Simulation summary

Calculations on Ca2N2Sn in No. 12 with GGA-PBEsol yield a mean atomic volume of 16.4 Å³ per atom. With HSE06 hybrid DFT, we obtain for Al2AsP4Sb3 in No. 160 a calculated energy gap of 0.00 eV. Calculations on Al6FeZn2 in No. 189 (+1% equibiaxial strain in (0001)) with r2SCAN meta-GGA yield a unit-cell edge length a of 7.161 Å, a length of lattice vector c of 2.987 Å, a D_calc of 4.363 g/cm^3, an average nearest-neighbor distance ⟨d_NN⟩ of 2.537 Å, a minimum first-shell coordination distance d_min of Fe of 2.431 Å and a first-shell Fe bond distance (max.) of 2.600 Å. With PET-OMat-S (machine-learned potential), we obtain for CoAgSn6 in R-3 (remark: without LO-TO splitting) an ω_max(Γ) of 235 cm⁻¹.